| Compound | Symmetry | System | Method | Remark | Result |
|---|---|---|---|---|---|
| SnSi5 | Cmc21, no. 36 | point defect v(Si)^{0} (site 3 of 5), 36-atom simulation cell | WC | doubtful: a label or description may not fit the structure that was computed | electronic DOS in a window of about ±0.4 eV centered on the Fermi energy 0.201 states/eV per atom |
| ordered In0.25Ga0.75P0.25Sb0.75(010) surface | P1, no. 1 | 10.7 Å thick layer | PBEsol | - | surface formation energy 0.47 J/m² |
| ordered Ba4RhAs0.5P0.5 | P-1, no. 2 | - | PET-OMat-S (machine-learned potential) | - | cell volume per atom 48.4 Å3/atom |
| ordered Zr1.25Ti0.75N | Pmm2, no. 25 | point defect O(i)^{0}, 36-atom supercell, referenced to the pure elements | r2SCAN | - | energy of formation -4.99 eV |
| KAgRuCl6 | P312 | - | PBEsol | - | C13 11.16 GPa; C33 14.46 GPa; C44 6.97 GPa; maximum site-projected spin moment 1.119 μB; VRH Poisson's ratio 0.339 |
| RhCaSb2(101) surface | P4/nmm, no. 129 | 7.9 Å thick layer | PBEsol | - | electron work function 4.26 eV |
| AuCaAs(11-20) surface | P-6m2, no. 187 | 10.8 Å thick layer | BEEF-vdW | doubtful: it includes the strain energy of another functional's geometry | surface formation energy 0.69 J/m² |
| NbPt8 | I4/mmm | (001) surface, 7.8 Å film | r2SCAN | - | ⟨dNN⟩ 2.692 Å; distance between the top and bottom atomic planes of the slab 5.867 Å; minimum atomic pair distance r_min 2.656 Å |